Within harmonic transition-state theory on r2SCAN+rVV10//rev-vdW-DF2, CH3CC(ads) → CH3C(ads) + C(ads) on Ir(111) (remark: the same calculation in rev-vdW-DF2 missed its lab check on barriers; the saddle has no imaginary mode on a rigid slab; the barrier may be too low, as DFT didn't follow the whole path) is found to have a log10 of the forward rate constant in s⁻¹ (200 °C) of 5.4, a log10 of the forward rate constant in s⁻¹ (300 °C) of 6.7, a log10 of the forward rate constant in s⁻¹ (400 °C) of 7.6 and a log10 of the backward rate constant in s⁻¹ (300 °C, per site at unit coverages) of -0.3.
K3Au5In (Imma) (r2SCAN structure, axes a < c < b) was studied in LAK, where its ballistic conductance per area (across the (001) plane) equals 0.156 ×10¹⁵ S/m², its ballistic conductance per area (across the (100) plane) equals 0.236 ×10¹⁵ S/m², its ballistic conductance per area (across the (010) plane) equals 0.160 ×10¹⁵ S/m², its ballistic conductance per area (across the (110) plane) equals 0.236 ×10¹⁵ S/m², its ballistic conductance per area (across the (101) plane) equals 0.211 ×10¹⁵ S/m² and its ballistic conductance per area (across the (011) plane) equals 0.157 ×10¹⁵ S/m².